When a LiF(100) [Fm-3m]/Ba2ZrO4(001) [I4/mmm] stack is calculated with r2SCAN+rVV10, the interface separation energy is 0.516 J m⁻², the smallest cross-interface atomic separation is 1.92 angstrom and the dipole-induced potential shift at the interface is 0.643 eV.
We ran r2SCAN+rVV10 on a Fe3C(010) [Pnma]/MoP2(010) [Cmc21] stack and found that its interface separation energy is 2.94 J m⁻², its smallest cross-interface atomic separation is 2.20 angstrom and its work function of Fe3C minus that of MoP2 is -0.557 eV.
We ran r2SCAN+rVV10 on P213 CoSi(100) on P63/mmc Ru(0001), fit 3 and found that its interface separation energy is 4.25 J m⁻², its smallest cross-interface atomic separation is 2.28 angstrom and its work function of CoSi minus that of Ru is -0.588 eV.
We ran r2SCAN+rVV10 on a LaS(100) [Fm-3m]/AgIn5Se8(001) [P-42m] stack (remark: this method failed a lab check: work of separation) and found that its interface separation energy is 0.931 J m⁻².
When a Mg2Ge(110) [Fm-3m]/SrBi2O4(100) [C2/m] stack, fit 2 is calculated with r2SCAN+rVV10, the interface separation energy is 0.695 J m⁻², the smallest cross-interface atomic separation is 1.91 angstrom and the dipole-induced potential shift at the interface is 1.53 eV.
We ran r2SCAN+rVV10 on an YCuS2(100) [Pnma]/SnSe(010) [Cmcm] stack and found that its interface separation energy is 0.369 J m⁻², its smallest cross-interface atomic separation is 2.89 angstrom and its dipole-induced potential shift at the interface is 0.368 eV.
We ran r2SCAN+rVV10 on Fm-3m LaS(100) on I4/mcm Ba3TiS5(001) (remark: this method failed a lab check: work of separation) and found that its interface separation energy is 0.606 J m⁻².
We ran r2SCAN+rVV10 on an OsP2(010) [Pnnm]/Al2O3(01-12) [R-3c] stack and found that its interface separation energy is 0.829 J m⁻², its smallest cross-interface atomic separation is 1.60 angstrom and its dipole-induced potential shift at the interface is 0.907 eV.
When a Ti3InN(111) [Pm-3m]/AlInN2(100) [Pmc21] [wurtzite (11-20)] stack is calculated with r2SCAN+rVV10 (remark: this method failed a lab check: work of separation), the interface separation energy is 3.10 J m⁻².
When Pm-3m ScPt(111) on P63/mmc Ta2AlC(0001), fit 2 is calculated with r2SCAN+rVV10, the interface separation energy is 3.90 J m⁻², the smallest cross-interface atomic separation is 2.55 angstrom and the work function of ScPt minus that of Ta2AlC is -0.805 eV.
We ran r2SCAN+rVV10 on P212121 BeO2H2(011) on Fm-3m PbSe(100) and found that its interface separation energy is 0.400 J m⁻², its smallest cross-interface atomic separation is 2.34 angstrom and its dipole-induced potential shift at the interface is -1.12 eV.
When a BaMoO3(100) [Pm-3m]/SrN6(011) [Fddd] stack is calculated with r2SCAN+rVV10 (remark: this method failed a lab check: work of separation), the interface separation energy is 0.646 J m⁻².
When a RbErS2(0001) [R-3m]/Ag3PSe4(010) [Pmn21] stack is calculated with r2SCAN+rVV10, the interface separation energy is 0.336 J m⁻², the smallest cross-interface atomic separation is 3.57 angstrom and the dipole-induced potential shift at the interface is -2.68 eV.
When a Ge(110) [Fd-3m]/RuSb2(110) [Pnnm] stack is calculated with r2SCAN+rVV10, the interface separation energy is 1.38 J m⁻², the smallest cross-interface atomic separation is 2.59 angstrom and the dipole-induced potential shift at the interface is 0.300 eV.
We ran r2SCAN+rVV10 on Pm-3m KNiF3(100) on Pa-3 RuS2(100) and found that its interface separation energy is 1.13 J m⁻², its smallest cross-interface atomic separation is 2.31 angstrom and its dipole-induced potential shift at the interface is 0.724 eV.
We ran r2SCAN+rVV10 on a Ba2SnO4(001) [I4/mmm]/BaSnO3(100) [Pm-3m] stack and found that its interface separation energy is 2.88 J m⁻², its smallest cross-interface atomic separation is 2.06 angstrom and its dipole-induced potential shift at the interface is -1.99 eV.
When a TiO2(112) [I41/amd]/Ba2TiSi2O8(100) [P4bm] stack is calculated with r2SCAN+rVV10, the interface separation energy is 0.761 J m⁻², the smallest cross-interface atomic separation is 1.95 angstrom and the dipole-induced potential shift at the interface is 2.41 eV.
We ran r2SCAN+rVV10 on I4/mmm Ba2ZnN2(001) on R-3m NaInSe2(10-14) and found that its interface separation energy is 0.742 J m⁻², its smallest cross-interface atomic separation is 3.25 angstrom and its dipole-induced potential shift at the interface is -2.02 eV.
When a Cu(110) [Fm-3m]/NaAlF4(010) [Cmcm] stack is calculated with r2SCAN+rVV10 (remark: this method failed a lab check: work of separation), the interface separation energy is 0.567 J m⁻².
When a ZnSiN2(010) [Pna21]/Ar(100) [Fm-3m] stack is calculated with r2SCAN+rVV10, the interface separation energy is 0.207 J m⁻², the smallest cross-interface atomic separation is 2.99 angstrom and the dipole-induced potential shift at the interface is 0.640 eV.
When a HfSi2(010) [Cmcm]/V(100) [Im-3m] stack, fit 4 is calculated with r2SCAN+rVV10, the interface separation energy is 4.62 J m⁻², the smallest cross-interface atomic separation is 2.34 angstrom and the work function of HfSi2 minus that of V is 1.55 eV.
When a Ca(111) [Fm-3m]/HfSiO4(101) [I41/amd] stack, fit 3 is calculated with r2SCAN+rVV10 (remark: this method failed a lab check: work of separation), the interface separation energy is 1.56 J m⁻².
When a CaZnF4(001) [I41/a]/BaMg2As2(0001) [P-3m1] stack is calculated with r2SCAN+rVV10, the interface separation energy is 0.921 J m⁻², the smallest cross-interface atomic separation is 1.93 angstrom and the dipole-induced potential shift at the interface is 1.01 eV.
When a PrH2(111) [Fm-3m]/Ru(0001) [P63/mmc] stack is calculated with r2SCAN+rVV10, the interface separation energy is 2.78 J m⁻², the smallest cross-interface atomic separation is 1.75 angstrom and the work function of PrH2 minus that of Ru is -2.39 eV.
We ran r2SCAN+rVV10 on a BaF2(111) [Fm-3m]/InP(111)A [F-43m] stack, fit 3 and found that its interface separation energy is 0.647 J m⁻², its smallest cross-interface atomic separation is 2.35 angstrom and its dipole-induced potential shift at the interface is -0.954 eV.
We ran r2SCAN+rVV10 on a Ho2O2Se(0001) [P-3m1]/BeO(11-20) [P63mc] stack and found that its interface separation energy is 1.54 J m⁻², its smallest cross-interface atomic separation is 1.57 angstrom and its dipole-induced potential shift at the interface is -0.926 eV.
When Fm-3m Al(100) on Im-3m Na(100) is calculated with r2SCAN+rVV10, the interface separation energy is 0.964 J m⁻², the smallest cross-interface atomic separation is 3.02 angstrom and the work function of Al minus that of Na is 1.69 eV.
We ran r2SCAN+rVV10 on a CsAu(110) [Pm-3m]/Al2O3(0001) [R-3c] stack and found that its interface separation energy is 1.15 J m⁻², its smallest cross-interface atomic separation is 2.50 angstrom and its dipole-induced potential shift at the interface is -1.25 eV.
When a Nb3Te4(10-10) [P63/m]/LaAlO3(11-20) [R-3c] stack, fit 2 is calculated with r2SCAN+rVV10 (remark: this method failed a lab check: work of separation), the interface separation energy is 1.40 J m⁻².
We ran r2SCAN+rVV10 on a NiB(110) [Cmcm]/MoN(10-11) [P63mc] stack, fit 3 and found that its interface separation energy is 3.91 J m⁻², its smallest cross-interface atomic separation is 2.01 angstrom and its work function of NiB minus that of MoN is 0.607 eV.
We ran r2SCAN+rVV10 on an In(110) [I4/mmm]/GaP(100) [F-43m] stack (remark: this method failed a lab check: work of separation) and found that its interface separation energy is 1.42 J m⁻².
When P4/nmm CaHCl(001) on F-43m GaAs(100), fit 2 is calculated with r2SCAN+rVV10, the interface separation energy is 0.513 J m⁻², the smallest cross-interface atomic separation is 2.76 angstrom and the dipole-induced potential shift at the interface is -0.334 eV.